Within r2SCAN+rVV10, the reaction Hf-O + H2O → Hf-OH + H-O of one molecule with one Hf-O bond in HfSiO4 in non-crystalline form (before the molecule arrives at one representative 2.07 Å Hf–O bond, attacked Hf coordinated by 6 O, leaving O by 3 Hf at 98° and 138° to that bond) (remark: a learned potential made the glass) is found to have a Bader charge on the attacked Hf atom of 2.64 e and a Bader charge on the leaving O atom of -1.26 e.
Within r2SCAN, manganese atom in place of aluminum at the Σ5 [001](210) symmetric tilt grain boundary in L12 Al3Sc (1.12 nm² per solute atom) (remark: not checked against measurements) is found to have a Rice-Wang change in work of separation per solute atom, solute left in its as-cleaved position (negative if embrittling) of 1.01 eV, a change in work of separation per area, solute retained at the site exposed by cleavage of 0.14 J/m^2 and a FS segregation energy of the solute from a substitutional site in bulk Al3Sc, solute remaining at the site exposed by cleavage (negative = bound) of 0.43 eV.